First-principles data

Crystal & Space group & Case & Method & Remark & Result \\
\hline
bare RuAl(110) & - & surface Ru atom (bonded to 6 Al and 4 Ru, and to Cl of the adsorbate; 0.1 Å above the adsorbate-free surface's top heavy atom; one of 4 alike) beside reacted Cl2 (split into 2 × Cl (on Al and Ru)), coverage 1.00 per nm² & r2SCAN on r2SCAN+rVV10 geometries & other products may be lower & ground-state partial charge on Ru from Bader analysis -1.53 e; QTAIM charge of Ru in the presence of the core hole, including the hole's charge -1.40 e \\
Be & P63/mmc & cleavage on the (11-20) plane, cut between atomic planes 1.13 Å apart & r2SCAN & - & energy per unit area to pull the two half-crystals rigidly apart by 1.05 Å 2.915 J/m²; energy per unit area to pull the two half-crystals rigidly apart by 1.4 Å 3.589 J/m²; energy per unit area to pull the two half-crystals rigidly apart by 1.9 Å 4.071 J/m²; energy per unit area to pull the two half-crystals rigidly apart by 2.6 Å 4.332 J/m²; energy per unit area to pull the two half-crystals rigidly apart by 3.6 Å 4.458 J/m²; unrelaxed W$_{sep}$ at large separation 4.517 J/m² \\
substitutional Ga atom in the top layer of Cu(100) & - & - & BEEF-vdW on rescaled rev-vdW-DF2 geometries & the same calculation in rev-vdW-DF2 missed its lab check on pure metals & substitutional impurity formation energy (μ_Ga set by gaseous GaH$_{3}$ minus 3/2 H$_{2}$, μ_Cu by bulk solid Cu) -1.99 eV; E$_{segr}$ from a like site at 5.4 Å depth to this site (negative if exothermic) -0.26 eV \\
BaPt & P63/mmc & r2SCAN structure & r2SCAN + Boltzmann transport with a constant mean free path & not checked against measurements & orbital MR (B ⊥ I, Bλ = 100 T nm, three-axis average) 3.8 %; orbital MR (B ⊥ I, Bλ = 1000 T nm, three-axis average) 89 %; ordinary (orbital) longitudinal magnetoresistance averaged over three axes at a field–mean-free-path product of 100 T nm 1.7 %; ordinary (orbital) longitudinal magnetoresistance averaged over three axes at a field–mean-free-path product of 1000 T nm 28 % \\